Calculated properties

a shorted capacitor of tetragonal (P4mm) BaTiO3 (001) on SrO-ended SrRuO3(001) and under SrO-ended SrVO3(001), 17 cation planes thick, ending in TiO2, cubic perovskite SrRuO3 and cubic perovskite SrVO3 strained to fit the film, abrupt single-domain model, polarized away from the top interface, reached by spontaneous reversal from the opposite polarity, at the interface that the polarization points away from by r2SCAN+rVV10 (remark: not checked against measurements) -> areal density of contacts from the film's Ti to the electrode's O 6.4 per nm², shortest length of contacts from the film's Ti to the electrode's O 2.05 Å, mean length of contacts from the film's Ti to the electrode's O 2.05 Å, areal density of contacts from the film's O to the electrode's Sr 25.4 per nm², shortest length of contacts from the film's O to the electrode's Sr 2.68 Å, mean length of contacts from the film's O to the electrode's Sr 2.68 Å